[r²SCAN with HSE06 band edges] MgScGaO4 (Imma), Sc on Ga's site, in the growth that favours it most: defect formation energy ΔHD,q (q = 0, EF = EV) = 0.29 eV
[r²SCAN with HSE06 band edges] sillimanite (Al2SiO5) (Pnma), O vacancy, site 4c at 0.0 0.25 0.52, in the growth that favours it most (remark: further charges may be stable): defect formation energy ΔHD,q (q = +2, EF = EV) = -6.06 eV, defect formation energy ΔHD,q (q = +1, EF = EV) = -1.64 eV, defect formation energy ΔHD,q (q = 0, EF = EV) = 1.39 eV
[r²SCAN with HSE06 band edges] antifluorite beryllium carbide, C-site Si (Si(C)), in the growth that favours it most: defect formation energy ΔHD,q (q = +2, EF = EV) = 5.13 eV, defect formation energy ΔHD,q (q = +1, EF = EV) = 4.83 eV, defect formation energy ΔHD,q (q = 0, EF = EV) = 4.78 eV
[r²SCAN+rVV10 with HSE06 band edges] GaAgTeSe (Cc), Ga-site Si (Si(Ga)), in the growth that favours it most (remark: further charges may be stable): defect formation energy ΔHD,q (q = +1, EF = EV) = 0.06 eV, defect formation energy ΔHD,q (q = -1, EF = EV) = 2.45 eV